AlIrTa$_2$O$_8$ (P2) by HSE → computed band gap 2.90 eV
Ba$_8$Zr$_3$TiSe$_2$S$_{14}$ (C2/m) by HSE → computed band gap 1.09 eV
CsAsO$_3$ (P2$_1$/c) by DD-r2SCANH with spin-orbit coupling → computed band gap 7.87 eV
RbW$_{18}$Mo$_8$Bi$_4$ (P4/mmm) by r²SCAN → computed band gap 0.00 eV